DFT results

HSE06+D3 gives carbon disulfide (space group Cmce) ((001)-plane biaxial strain: -0.8%) a calculated energy gap of 4.27 eV.
r2SCAN-L gives copper gallium oxide (space group C2) (I-4 ordering) a calculated energy gap of 0.00 eV. Experiment gives CuGaO2 (phase not stated) an optical gap of 3.6 eV (direct absorption edge, at F and L points).
r²SCAN predicts that SnGeSeTe (space group R3m) has a calculated energy gap of 0.53 eV.
DD-r2SCANH predicts that C12H4N4S3 (space group Pna21) (at 3 GPa) has a calculated energy gap of 2.13 eV.
PBEsol gives manganese rhodium gold antimonide (Mn2RhAuSb2) (space group P-4m2) a calculated energy gap of 0.00 eV.
vdW-DF-cx predicts that Bi2O3 (space group P63mc) has a calculated energy gap of 1.44 eV. In the lab, Bi2O3 (α) shows a band gap of 2.85 eV (indirect).
r2SCAN+D3(BJ) gives Mo3SSe5 (space group Cm) (+0.75% biaxial strain in the (001) plane) a calculated energy gap of 1.01 eV.
WC gives intermetallic CuZr (space group Pm-3m) a calculated energy gap of 0.00 eV.